{"formula": "Fe5Ni3B4", "sg": "Pm, monoclinic", "xc": "SevenNet-l3i5 (machine-learned potential)", "incompressibility [GPa]": 202}
{"formula": "Zr2GeSi3N8", "sg": "R-3m, rhombohedral", "xc": "PET-OMat-S (machine-learned potential)", "incompressibility [GPa]": 229}
{"formula": "Hf2ZrS2Se4", "sg": "Cm, monoclinic", "xc": "rVV10", "incompressibility [GPa]": 36}
{"formula": "ZrTi4N5", "sg": "Immm, orthorhombic", "xc": "MACE-MPA-0 (machine-learned potential)", "incompressibility [GPa]": 246}
{"formula": "Al4N3F3", "sg": "C2, monoclinic", "xc": "DFT-PBE", "incompressibility [GPa]": 139}
{"formula": "In4TeSeS2", "sg": "Cm, monoclinic", "xc": "PET-OMAD-S+D3(BJ) (machine-learned potential)", "incompressibility [GPa]": 31}
{"formula": "HgZn3Te3Se", "sg": "Cm, monoclinic", "xc": "PET-MAD-S 1.6 (machine-learned potential)", "incompressibility [GPa]": 47}
{"formula": "W", "experiment": "bulk modulus 311.5 GPa", "xc": "DFT (r2SCAN)", "incompressibility [GPa]": 320}
{"formula": "Na2HF", "sg": "P4/mmm, tetragonal", "xc": "rev-vdW-DF2", "incompressibility [GPa]": 36}
{"formula": "In2AlGa3N6", "sg": "Cm, monoclinic", "xc": "PET-OMAD-S (machine-learned potential)", "incompressibility [GPa]": 163}
{"formula": "Ta3Nb2C5", "sg": "R-3m, rhombohedral", "xc": "PET-MAD-S 1.6 (machine-learned potential)", "incompressibility [GPa]": 235}
{"formula": "SnGeTeSe", "sg": "P1", "xc": "PET-OMat-S (machine-learned potential)", "incompressibility [GPa]": 29}
{"formula": "W2MoSi6", "sg": "Fmmm", "xc": "DFT-PBEsol", "incompressibility [GPa]": 231}
{"formula": "WIr3O8", "sg": "P2/m", "xc": "PET-OMat-S (machine-learned potential)", "incompressibility [GPa]": 254}
{"formula": "CaLaSn", "sg": "P6_3/mmc, hexagonal", "xc": "PET-MAD-S 1.6 (machine-learned potential)", "incompressibility [GPa]": 45}
{"formula": "PbSiGe2", "sg": "R3m", "xc": "PET-OMat-S (machine-learned potential)", "incompressibility [GPa]": 46}
{"formula": "AsPI6", "sg": "R3, rhombohedral", "xc": "DFT (LDA)", "incompressibility [GPa]": 19}
{"formula": "SnSiO4", "sg": "P21", "xc": "rigid-ion Morse (force field)", "remark": "doubtful: it relaxed to a cell whose proportions differ from the given one's by over 8%", "incompressibility [GPa]": 23}
{"formula": "InGaSb2", "sg": "I-42d, tetragonal", "xc": "DFT-PBEsol", "incompressibility [GPa]": 47}
{"formula": "Pt2GeSi", "sg": "P4mm, tetragonal", "xc": "DFT-PBEsol", "incompressibility [GPa]": 182}
{"formula": "ZrTiSi2", "sg": "Pmn21", "xc": "PET-MAD-S 1.6 (machine-learned potential)", "incompressibility [GPa]": 132}
{"formula": "ZrTiC2", "sg": "Pmmn", "xc": "PET-OMAD-S (machine-learned potential)", "incompressibility [GPa]": 229}
{"formula": "ThGaSi", "sg": "I-4m2, tetragonal", "xc": "DFT-PBEsol", "incompressibility [GPa]": 109}
{"formula": "BiSbSTe2", "sg": "R3m, rhombohedral", "xc": "PET-MAD-S 1.6+D3(BJ) (machine-learned potential)", "incompressibility [GPa]": 33}
{"formula": "YGaAlN3", "sg": "Cc, monoclinic", "xc": "PET-MAD-S 1.6+D3(BJ) (machine-learned potential)", "incompressibility [GPa]": 173}
{"formula": "Li4ZnCdCl8", "sg": "F-43m", "xc": "DFT-PBE", "incompressibility [GPa]": 30}
{"formula": "Ti2NbAl8", "sg": "Cm", "xc": "PET-OMat-S (machine-learned potential)", "incompressibility [GPa]": 111}
{"formula": "KRbSn2O3", "sg": "R-3m, rhombohedral", "xc": "DFT-PBE", "incompressibility [GPa]": 24}
{"formula": "Hf3SSe5", "sg": "Cm, monoclinic", "xc": "PBE+D3(BJ)", "incompressibility [GPa]": 36}
{"formula": "InGaAlSb3", "sg": "P3m1", "xc": "PET-OMat-S (machine-learned potential)", "incompressibility [GPa]": 42}
{"formula": "TiWSi4", "sg": "F222", "xc": "MACE-MPA-0 (machine-learned potential)", "incompressibility [GPa]": 215}
{"formula": "TiSiO4", "sg": "I4_1md, tetragonal", "xc": "MACE-MPA-0 (machine-learned potential)", "incompressibility [GPa]": 244}